[DFT (r2SCAN)] YGe64 (space group P-43m), interstitial argon (remark: with the framework broken): binding energy for single-Ar insertion = -3.46 eV